Calculated properties

MoO2Cl2 adsorbed on TiN(111), with a full layer of O in the places of the next N, and H on one O in three, coverage 1.08 per nm², intact | vdW-DF2 (remark: not checked against measurements; an idealized termination) | adsorption energy E_ads (negative = exothermic) -1.01 eV
MeOH adsorbed on chlorinated rutile TiO2(110), with 2.6 terminal Cl and 2.6 bridging Cl per nm², not dissociated, surface concentration 0.87E14 cm-2 | ωB97M-V//r2SCAN+rVV10 (remark: not checked against measurements; depends on the slab's thickness) | adsorption energy E_ads (negative = exothermic) -1.53 eV
Si2H6 on the Si(100)-(2×1):H surface, one H on every dimer atom, not dissociated, surface concentration 0.85E14 cm-2 | ωB97M-V//r2SCAN+rVV10 (remark: not checked against measurements) | adsorption energy E_ads (negative = exothermic) -0.50 eV
aniline adsorbed on amorphous HfO2 with 6.7 OH per nm², not dissociated, surface concentration 0.84E14 cm-2 | RPA@PBEsol//r2SCAN+rVV10 (remark: not checked against measurements; one small patch, and a learned potential made the glass) | adsorption energy E_ads (negative = exothermic) -1.16 eV
one more CO adsorbate on a Ru(0001) slab preloaded with 7.9 CO per nm², simulation cell of 1.02 nm² in the surface plane | rev-vdW-DF2 (remark: this method missed its lab check on clean surfaces) | E_ads (negative if bound) -1.77 eV | shift in adsorption energy vs. the clean surface (positive if weaker) 0.26 eV
H2S adsorbed on bare NiO(100), coverage 0.73 per nm², intact | rev-vdW-DF2//r2SCAN+rVV10 (remark: not checked against measurements; no Hubbard U) | adsorption energy E_ads (negative = exothermic) -0.68 eV
SiMeCl3 adsorbed on bare Ir(111), not dissociated, surface concentration 0.98E14 cm-2 | rev-vdW-DF2 (remark: the same calculation in r2SCAN+rVV10 missed its lab check; at best metastable, as a reacted form is lower in r2SCAN+rVV10) | adsorption energy E_ads (negative = exothermic) -0.50 eV
acetylacetone (enol) adsorbed on Si0.5Ge0.5(100)-(2×1), with one H on each dimer atom, not dissociated, surface concentration 0.82E14 cm-2 | rev-vdW-DF2//r2SCAN+rVV10 (remark: not checked against measurements; one random arrangement of the alloy; at best metastable, as a reacted form is lower in r2SCAN+rVV10) | adsorption energy E_ads (negative = exothermic) -0.37 eV
H2S adsorbed on amorphous SiO2 with 4.1 Si-CH3 per nm², coverage 0.69 per nm², intact | rev-vdW-DF2//r2SCAN+rVV10 (remark: not checked against measurements; one small patch, and a learned potential made the glass) | adsorption energy E_ads (negative = exothermic) -0.37 eV
atomic F adsorbed on chlorinated α-Al2O3(0001), with 5.1 terminal Cl and 5.1 bridging OH per nm², θ = 0.73 nm⁻² | RPBE-D3//r2SCAN+rVV10 (remark: not checked against measurements; distant slab atoms move, so it may depend on the cell's size; at best metastable, as a reacted form is lower in r2SCAN+rVV10) | adsorption energy E_ads (negative = exothermic) -1.97 eV | adsorption energy referenced to half a gas-phase F2 molecule -0.99 eV
ZnEt2 adsorbed on amorphous InGaZnO4 with 6.9 OH per nm², not dissociated, surface concentration 0.43E14 cm-2 | ωB97M-V//r2SCAN+rVV10 (remark: not checked against measurements; one small patch, and a learned potential made the glass; the surface is metastable, as it has a lower form) | adsorption energy E_ads (negative = exothermic) -1.26 eV
MoOCl4 adsorbed on amorphous Si2N2O with 1.7 NH2, 3.4 OH and 3.4 NH per nm², coverage 0.85 per nm², intact | rev-vdW-DF2//r2SCAN+rVV10 (remark: not checked against measurements; the gap nearly closes, so it's sensitive to the cell and method; one small patch, and a learned potential made the glass; the surface is metastable, as it has a lower form) | adsorption energy E_ads (negative = exothermic) -0.97 eV
AlCl3/SrO-terminated tetragonal SrTiO3(001) (clean), not dissociated, surface concentration 0.83E14 cm-2 | rev-vdW-DF2//r2SCAN+rVV10 (remark: not checked against measurements; the real surface's reconstruction is left out; counts from the monomer, though the vapour can be largely dimers) | adsorption energy E_ads (negative = exothermic) -4.10 eV
(3-dimethylaminopropyl)dimethylindium adsorbed on bare Cu(111), not dissociated, surface concentration 1.14E14 cm-2 | rev-vdW-DF2 (remark: the same calculation in r2SCAN+rVV10 missed its lab check; partly dissociated, with a bond stretched by over 18%; at best metastable, as a reacted form is lower in r2SCAN+rVV10) | adsorption energy E_ads (negative = exothermic) -0.99 eV
AlH2(EtCp) adsorbed on Al/Co-terminated CoAl(110) | rev-vdW-DF2 (remark: this method missed its lab check; some starts fell apart, so it may be short-lived) | E_ads (negative if bound) -3.94 eV | ΔEf (vs. Al(s), CH4(g), H2(g)) 3.78 eV
CF4 adsorbed on the bare (110) facet of W, not dissociated, surface concentration 0.88E14 cm-2 | vdW-DF2 (remark: the same calculation in r2SCAN+rVV10 missed its lab check) | adsorption energy E_ads (negative = exothermic) -0.16 eV
Si(OEt)4 adsorbed on bare monoclinic ZrO2(-111), not dissociated, surface concentration 0.75E14 cm-2 | r2SCAN+rVV10 (remark: not checked against measurements) | adsorption energy E_ads (negative = exothermic) -3.19 eV
hexafluorobutadiene adsorbed on amorphous Si3N4 with 4.3 NH2 and 4.3 NH per nm², not dissociated, surface concentration 0.86E14 cm-2 | ωB97M-V//r2SCAN+rVV10 (remark: not checked against measurements; one small patch, and a learned potential made the glass; the surface is metastable, as it has a lower form; at best metastable, as a reacted form is lower in r2SCAN+rVV10) | adsorption energy E_ads (negative = exothermic) -0.59 eV
H2O adsorbed on the bare (100) facet of Ni, not dissociated, surface concentration 1.04E14 cm-2 | rev-vdW-DF2 (remark: the same calculation in r2SCAN+rVV10 missed its lab check) | adsorption energy E_ads (negative = exothermic) -0.41 eV
CH3 adsorbed on Al-terminated RuAl(100) precovered with 7.4 CH3 per nm², 1.07 nm² cell | optB88-vdW//rev-vdW-DF2 (remark: the same calculation in rev-vdW-DF2 missed its lab check on clean surfaces; the layer rearranges into a higher form than its reference, and a lower one may exist) | E_ads (negative if bound) -1.51 eV | shift in adsorption energy vs. the clean surface (positive if weaker) 0.88 eV
SiH2Cl2 adsorbed on Si-terminated tetragonal WSi2(112) | RPBE//rev-vdW-DF2 (remark: the same calculation in rev-vdW-DF2 missed its lab check) | E_ads (negative if bound) 0.18 eV | ΔEf (vs. HCl(g), SiH4(g), H2(g)) -1.25 eV
EtOH adsorbed on hydroxylated β-Ga2O3(010), with 5.8 terminal OH and 5.8 bridging OH per nm², not dissociated, surface concentration 0.73E14 cm-2 | HSE06-D3//r2SCAN+rVV10 (remark: not checked against measurements) | adsorption energy E_ads (negative = exothermic) -0.97 eV
C2H4 adsorbed on Si-terminated C49-TiSi2(021) (axes a < c < b) | optB88-vdW//rev-vdW-DF2 (remark: the same calculation in rev-vdW-DF2 missed its lab check) | E_ads (negative if bound) -1.13 eV | ΔE_form (ref. CH4(g) and H2(g)) 1.19 eV
atomic H adsorbed on GaN(0001), with three Cl for every four top Ga atoms, θ = 0.95 nm⁻² | rev-vdW-DF2//r2SCAN+rVV10 (remark: not checked against measurements; the slab has an unscreened polarization field; a bond of the surface opens) | adsorption energy E_ads (negative = exothermic) -1.00 eV | adsorption energy referenced to half a gas-phase H2 molecule 1.43 eV